compound  symmetry  functional  mean distance from the Cu site to its 2 nearest neighbours [Å]
SnCuO2  Cm  rev-vdW-DF2  1.899